Computed values

DFT (LDA) predicts that Mo$_{3}$RuN$_{4}$ in P$\bar{3}$m1, No. 164 has an energy of formation of -0.6 eV per atom.
optB88-vdW gives TaPt$_{6}$Si$_{4}$ in P$\bar{6}$m2, No. 187 an energy of formation of -0.5 eV per atom.
r2SCAN+rVV10 predicts that V2CO in P4/mmm (remark: not the ground state; doubtful) has an energy of formation of -1.3 eV per atom.
DFT-r2SCAN gives CaLaPd$_{2}$As$_{2}$ in P$\bar{3}$m1, No. 164 an energy of formation of -1.3 eV per atom.
PET-OMAD-S (machine-learned potential) gives BAlNP in Pmc2$_{1}$, No. 26 an energy of formation of -0.4 eV per atom.
r2SCAN+rVV10 predicts that Hf$_{2}$CoPtGe$_{2}$ in P3m1, No. 156 has an energy of formation of -0.8 eV per atom.
DFT-PBEsol predicts that In3AlP4 in R3m has an energy of formation of -0.3 eV per atom.
SevenNet-l3i5 (machine-learned potential) gives Cd$_{2}$Sn$_{2}$S$_{3}$Se in Cm, No. 8 an energy of formation of -0.5 eV per atom.
DFT-r2SCAN gives Ga$_{3}$BN$_{3}$As in P3m1, No. 156 an energy of formation of -0.2 eV per atom.
DFT-r2SCAN predicts that MgZrRh in P4/nmm has an energy of formation of -0.6 eV per atom.
DFT-PBEsol gives Zr$_{4}$RhCu in Cmmm, No. 65 an energy of formation of -0.4 eV per atom.
DFT-HSE06 gives SnPb$_{3}$Ge$_{4}$Si$_{4}$ in P1, No. 1 an energy of formation of 0.2 eV per atom.
MACE-MPA-0 (machine-learned potential) predicts that Mg$_{2}$Hf$_{3}$GeO$_{10}$ in Cm, No. 8 has an energy of formation of -3.1 eV per atom.
MACE-MPA-0 (machine-learned potential) predicts that Ca2HfSnO6 in C2/m has an energy of formation of -3.0 eV per atom.
DFT (LDA) gives Cd4S3O in Cm an energy of formation of -0.7 eV per atom.
DFT-r2SCAN gives Sr$_{2}$SbH in P4/nmm, No. 129 an energy of formation of -1.1 eV per atom.